reaction Ru(C6H6)(chd)* → Ru(cyclo[CCHCHCHCHCH])(chd)* + H* on Ru(0001) precovered with 3.8 CO per nm², 1.59 nm² cell, chd: 1,3-cyclohexadiene / RPBE//rev-vdW-DF2 (remark: the reactant is unbound in this method, so this means little) / E_TS − E_IS, with the adsorbed reactant as initial state: 0.67 eV
hydrogenated amorphous silicon nitride (SiN:H) with 20% H (modelled as Si44N62H26), reaction Si-N + CH3OH → Si-OCH3 + H-N of one molecule with one Si-N bond, at one 1.74 Å bond picked as typical, with the attacked Si bonded to 1 H and 3 N, and the leaving N to 3 Si at angles of 111° and 126° to the bond / r2SCAN+rVV10 (remark: the glass is a bond-switching model; the attacked bond doesn't fully break) / zero-point energy correction to the transition-state energy relative to the free gas and the empty glass: 0.03 eV / ZPE correction to the reaction energy (from the gas-phase molecule and pristine glass): 0.16 eV